Computed values

Formula & Case & Method & Remark & Adsorption energy (negative if bound) [eV] \\
\hline
SiMe3(OMe) adsorbed on bare anatase TiO2(101) & not dissociated, surface concentration 0.86E14 cm-2 & RPA+rSE@PBEsol//r2SCAN+rVV10 & not checked against measurements & -1.30 \\
HBr adsorbed on hydroxylated m-HfO$_2$(001), 7.6 bridging OH nm⁻² & not dissociated, surface concentration 0.95E14 cm-2 & HSE06-D3//r2SCAN+rVV10 & not checked against measurements; at best metastable, as a reacted form is lower in r2SCAN+rVV10 & -0.44 \\